crystal & system & functional & remark & result \\
\hline
wurtzite-type GaN with calcium substituted on 8.33% and tantalum on 4.17% of the cation sites & stress-free, one Ga₄₂Ca₄Ta₂N₄₈ SQS, homogeneous ferroelectric reversal along the path through the layered-hexagonal nonpolar reference & DFT (r2SCAN) & the same calculation in r2SCAN+rVV10 missed its lab check; real films switch at far lower fields & intrinsic coercive field from max. dE/dP along the path, forward switching 33.5 MV/cm; backward intrinsic coercive field (maximum-slope estimate from the switching path) 34.0 MV/cm \\
Ru(0001) (clean surface) & (cyclopentadienyl)trimethoxohafnium adsorbed on a full inhibitor layer of (dimethylamino)trimethylsilane (bound by SiMe3(NMe2) → SiC5H14N* + ½ H2; 1.9 per nm²), less one molecule per cell,, supercell area 1.57 nm², p_gas = 10 Pa & transition-state theory on rev-vdW-DF2//r2SCAN+rVV10 & not checked against measurements; with estimated vibrations & lg θeq for molecular adsorption at 250 °C, with no reactions considered -0.5 \\
the gas-phase dissociative electron attachment e⁻ + ZrOBr → ZrO + Br⁻ & - & B2GP-PLYP-D3(BJ)//ωB97X-D3(BJ) & not checked against measurements; a ground state's spin is unsure & thermodynamic threshold energy at 0 K 1.01 eV \\
N_O in amorphous In-Ga-Zn-O (In:Ga:Zn = 2:1:3) & - & DD-PBE0 & a learned potential made the glass; not checked against measurements, and a related check on crystals missed; a single hole may be bound too weakly & standard deviation over sites of the effective correlation energy U 0.33 eV \\